Simulation summary

SrSnF6 (P312) was studied in HSE06, where its computed energy gap equals 7.98 eV. Vac_Ge^× in Lu5Ge3O (P6_3/mcm) (36 atoms/cell) was studied in HSE06, where its density of states within about 0.4 eV of the Fermi energy equals 0.360 states/eV per atom. Within r2SCAN, a sheet of HfZrV2Se8 (C2/m) (1L nanosheet) is found to have a density of states within about 0.2 eV of the Fermi energy of 0.279 states/eV per atom, a near-EF spin polarization of 62.55 % and a largest atomic spin magnetic moment of 1.439 μB. Within r2SCAN, the (100) surface of Cs2UO4 (I4/mmm) (4.4 Å film) is found to have an electron affinity (EA) of 1.68 eV. La_Y^× (site 1 of 2) in LaY3As4 (Cmmm) (32 atoms/cell) was studied in N12, where its density of states within about 0.4 eV of the Fermi energy equals 0.152 states/eV per atom. Within BEEF-vdW, Ti2NbTe6 (C2/m) is found to have a density of states within about 0.4 eV of the Fermi energy of 0.619 states/eV per atom. Mg2Cd2HgS5(010) surface (Cm) (8.2 Å thin film) was studied in PBEsol+D3(BJ), where its computed energy gap equals 1.98 eV. Within HISS, a sheet of SnO (Pca21) (2 layers) is found to have a VBM depth below vacuum of 5.90 eV. As measured, SnO (P4/nmm) has an ionisation energy of 4.65 eV (film, p-type, measured in air, photoelectron spectroscopy in air). As_S (site 1 of 2) in SnPtS2Te2 (P3m1) (1-in-8 replacement) was studied in LDA, where its density of states within about 0.4 eV of the Fermi energy equals 0.276 states/eV per atom. CaLa2YIn8 (R3m) was studied in mBEEF, where its density of states within about 0.4 eV of the Fermi energy equals 0.567 states/eV per atom. Sb_Mg in MgCN2 (magnesium cyanamide) (P6_3/mmc) (1-in-18 replacement) was studied in PBEsol, where its total magnetization of the cell equals 1 μB and its largest atomic spin magnetic moment equals 0.275 μB. Within PBEsol+D3, Ba2Bi3SbO8 (Cm) (remark: doubtful: it includes the strain energy of another functional's geometry) is found to have a formation energy from the elements of -1.79 eV per atom.